First-principles data

Hf₂Ta₄Rh₅Ir₂Sb₇ (P1, No. 1), (010) facet / r2SCAN (remark: may be polar) / surface energy 1.69 J m⁻²
Ti2IrPd2 (I4/mmm), (112) surface / r2SCAN / surface energy 1.71 J m⁻²
AlRuO3 (R32), (01-12) surface / r2SCAN / surface energy 1.88 J m⁻²
Nb3IrAl2 (P6/mmm), (22-41) surface / r2SCAN / surface energy 2.41 J m⁻²
pyrite-type zinc disulfide, (511) facet / r2SCAN / surface energy 0.43 J m⁻²
half-Heusler YPdSb, (210) facet / r2SCAN+rVV10 / surface energy 1.46 J m⁻²
VNiPt (Cmcm, No. 63), (151) facet / r2SCAN / surface energy 2.27 J m⁻²
CaMgSnS4 (Pmc21), (010) surface / r2SCAN+rVV10 / surface energy 0.79 J m⁻²
TaIr₈ (I4/mmm, No. 139), (411) facet / r2SCAN / surface energy 2.86 J m⁻²
Cd₄(BH₄)I₇ (P3m1, No. 156), (101̄2) facet / r2SCAN+rVV10 / surface energy 0.16 J m⁻²
Ba₂MoO₅ (Pna2₁, No. 33), (100) facet / r2SCAN / surface energy 0.55 J m⁻²
Hf4GaGe (I422), (312) surface / r2SCAN / surface energy 2.11 J m⁻²
Cd₃Te₂S (P3m1, No. 156), (112̄0) facet / r2SCAN / surface energy 0.24 J m⁻²
Nb₃O₇ (C2/m, No. 12), (001) facet / r2SCAN / surface energy 0.65 J m⁻²
Ta₅GaSi₃ (Pnma, No. 62), (101) facet / r2SCAN / surface energy 2.04 J m⁻²
Ti₃Fe₉Al₄ (P4/mmm, No. 123), (210) facet / r2SCAN / surface energy 2.18 J m⁻²
Zr₅Ge₄ (P4₁2₁2, No. 92), (210) facet / r2SCAN / surface energy 1.77 J m⁻²
NaMoO₃ (Im3̄, No. 204), (111) facet / r2SCAN / surface energy 1.21 J m⁻²
Ba₄Pb₂Ga₃Ta₃O₁₈ (Imm2, No. 44), (100) facet / r2SCAN / surface energy 0.88 J m⁻²
InGa₄As₅ (P2₁, No. 4), (101̄) facet / r2SCAN+rVV10 / surface energy 0.74 J m⁻²
MgTaIrZn (F-43m), (111) surface / r2SCAN (remark: may be polar) / surface energy 2.05 J m⁻²
Na₃PbNb₄O₁₂ (Im3̄, No. 204), (100) facet / r2SCAN / surface energy 1.07 J m⁻²
La₂TiN₃ (Immm, No. 71), (103) facet / r2SCAN / surface energy 0.85 J m⁻²
Zn2PN3 (Cmc21), (010) surface / r2SCAN / surface energy 1.59 J m⁻²